[r2SCAN meta-GGA] (0001) LaNi₃ surface (space group R3̄m), top layer Ni, then La: work function Φ = 3.20 eV
[r²SCAN with HSE06 band edges] CaBi₆V₄O₂₀ (space group P1̄), substitutional Sn on the Bi site, Wyckoff 2i, x = 0.2, y = 0.71, z = 0.67, growth conditions giving the defect its lowest formation energy: energy of defect formation with the Fermi level at the gap centre = 1.03 eV
[r2SCAN meta-GGA] (InₓLa₁₋ₓ)₂O₃ (x = 0.896) (space group Ia3̄), randomly substituted solid solution: energy of mixing = 33.4 meV per atom, regular solution parameter Ω = 0.894 eV per shared site, ρ_calc = 6.91 g/cm^3, relative volume of mixing ΔV_mix/V_Vegard = 0.0 %
[r2SCAN meta-GGA] (101̄1) Sc₄RhPt₂Zn surface (space group R3̄m), top layer a half-occupied layer of Zn, then Sc: γ_surf = 1.42 J/m2
[r2SCAN meta-GGA] zinc-blende CdS (space group F-43m), self-trapped hole (remark: no self-trapped carrier was found): EST = 0.00 eV
[r2SCAN meta-GGA] (010) CoPd₅ surface (space group Cmmm), top layer 2 Pd, then CoPd: site-projected magnetic moment of the outermost Pd atoms = 0.25 μ_B, site-projected magnetic moment of the outermost Co atoms = 2.36 μ_B
[r2SCAN meta-GGA] (001) KSb₂(PO₄)(SO₄)₂ surface (space group P1̄), top layer O, then S, 2 O, O and K: γ_surf = 0.35 J/m2
[r²SCAN with HSE06 band edges] BaW₂TeO₉ (space group P2₁), substitutional La on the Ba site (remark: further charges may be stable): zero-phonon line for hole capture in charge state 0 = 3.64 eV, E_rel (h⁺ capture at q = 0) = 0.97 eV, mean energy of the phonons coupled to hole capture by a centre of charge 0 = 73 meV, classical NMP hole-capture barrier (initial charge state 0) = 1.86 eV, luminescence band maximum for radiative capture of a hole by the defect with charge 0 = 2.68 eV, PL band width W(300 K) for hole capture by the 0 state = 0.66 eV
[r²SCAN with HSE06 band edges] orthorhombic perovskite SrZrO₃ (space group Pnma), antisite Sr on the Zr sublattice (remark: further charges may be stable): photoluminescence linewidth at 300 K for recombination of a conduction-band electron with the defect in charge state -1 = 0.72 eV
[r2SCAN meta-GGA] Gd2Ti4O11 (space group C2/c), (10-1) surface, ending in O over O and Gd: γ_surf = 0.89 J/m2
[HSE06 hybrid DFT] ZnₓMg₁₋ₓGeP₂ (x = 0.75) (space group I4̄2d), randomly substituted solid solution: calculated E_gap = 1.97 eV
[r2SCAN meta-GGA] Ba₂B₄Se₁₃ (space group P2₁/c), small electron polaron: EST = 0.65 eV, level depth from the CBM (E_CBM − E) = 1.48 eV, lattice deformation energy = 0.83 eV
[r²SCAN+U] (111) Ba₂NiRhO₆ surface (space group Fm3̄m), top layer a half-occupied layer of Ni, then BaO₃: γ_surf = 0.96 J/m2
[r²SCAN with HSE06 band edges] Mg₂ZnS₃ (space group Cc), substitutional N on the S site, Wyck. 4a, frac. coords. 0.38 0.24 0.62 (remark: further charges may be stable): photoluminescence linewidth at 300 K for recombination of a conduction-band electron with the defect in charge state 0 = 0.48 eV
[r²SCAN with HSE06 band edges] Ca₃Ti₂O₇ (space group Cmc2₁), Ca interstitial, growth conditions giving the lowest defect formation energy (remark: further charges may be stable): formation energy (charge +2, Fermi level at VBM) = -4.44 eV
[r²SCAN+rVV10] CdIn4As4S (space group R3m), (01-120) surface, ending in CdIn4As4S over CdIn4As4S: averaged surface energy E_surf = 0.67 J/m2, azimuthally averaged mean surface stress (tensile > 0) = 0.5 N/m
[HSE06 hybrid DFT] polar orthorhombic ZrO₂, substitutional Li on the Zr site (remark: further charges may be stable): (+/0) donor level above the valence band = 1.09 eV, (+/0) donor level below the conduction band = 4.41 eV, (0/-) acceptor level above the valence band = 1.15 eV, (0/-) acceptor level below the conduction band = 4.36 eV, (-/3-) transition level above the valence band = 1.73 eV, (-/3-) transition level below the conduction band = 3.78 eV
[HSE06 hybrid DFT] GaN, migration of the Li interstitial, q=+1: migration barrier along [0 0 1] = 1.18 eV
[HSE06 hybrid DFT] Hg2BeTe3 (space group Cmc21), (110) surface, ending in HgBeTe over Te, from the bulk band edges: ionization energy = 5.33 eV
[r²SCAN+rVV10 with HSE06 band edges] TlSbP₂Se₆ (space group P2₁), Se vacancy, 2a site (0.09, 0.7, 0.23), most favorable growth conditions for the defect (remark: further charges may be stable): formation energy (charge +2, Fermi level at VBM) = 0.11 eV, formation energy (charge +1, Fermi level at VBM) = 0.33 eV, formation energy (charge 0, Fermi level at VBM) = 0.58 eV
[r²SCAN with HSE06 band edges] MgP2 (space group P43212), As on P's site, site 8b at 0.2 0.72 0.44, in the growth that favours it most: energy of defect formation with the Fermi level at the gap centre = 0.13 eV
[r²SCAN with HSE06 band edges] Cs₃LiTi₇O₁₆ (space group P1), Cs interstitial (remark: further charges may be stable): (+/0) donor level above the valence band = 3.82 eV, (+/0) donor level below the conduction band = 0.74 eV
[r2SCAN meta-GGA] ordered TiGe₀.₇₅Si₀.₂₅ (space group P2₁/m), dilute Co impurity (remark: it replaces Ge): enthalpy of dissolution per solute atom at saturation = 1.62 eV, solute relaxation volume = -2.5 Å³ per solute atom, μ_solute = 0.9 μ_B
[r²SCAN+rVV10] (111) In₃Se₂ surface (space group Fdd2), top layer In, then Se and In: work function Φ = 4.21 eV
[r²SCAN+U] CaVₓFe₁₋ₓO₃ (x = 0.5) (space group Pnma), randomly substituted solid solution: energy of mixing = -86.6 meV per atom, regular solution parameter Ω = -1.733 eV per shared site, net magnetic spin moment μ_spin = 0.00 Bohr magnetons per atom, ρ_calc = 4.20 g/cm^3, relative volume of mixing ΔV_mix/V_Vegard = 4.0 %
[r2SCAN meta-GGA] (110) U₂Co₂In surface (space group P4/mbm), top layer a half-occupied layer of In, then U: mean tensile surface stress (τ11 + τ22)/2 = 1.9 N/m
[r2SCAN meta-GGA] La₄O₄Se₃ (space group Amm2), neutral O vacancy, Wyck. 2b, frac. coords. 0.5 0 0.61, O-rich environment: defect formation energy (no ionic relaxation) = 7.04 eV
[r2SCAN meta-GGA] (101) CuAl2-type AgIn₂ surface, top layer In, then Ag: outward relaxation of surface In atoms relative to the slab center = 0.08 Å
[r²SCAN with HSE06 band edges] reidite (ZrSiO₄) (space group I4₁/a), substitutional Al on the Zr site (remark: further charges may be stable): unpaired-spin count for q = +1 = 0.00, unpaired-spin count for q = 0 = 1, unpaired-spin count for q = -1 = 0.00
[HSE06 hybrid DFT] ordered Hf₀.₅Zr₀.₅O₂ (space group Pc), substitutional Sr on the Hf site adjacent to the H interstitial, atomically ordered alloy (remark: the host may rearrange around Sr_Hf–H_i(+1)): total magnetization for charge state q = +1 = 0 μ_B
[r²SCAN+rVV10 with HSE06 band edges] CaMg2Bi2 (space group P-3m1), Fe on Mg's site: unpaired-spin count for q = +1 = 5, unpaired-spin count for q = 0 = 4, unpaired-spin count for q = -1 = 3
[r2SCAN meta-GGA] (001) Sr₄Mg₃Ag surface (space group P4/mmm), top layer Sr, then Ag: work function Φ = 2.86 eV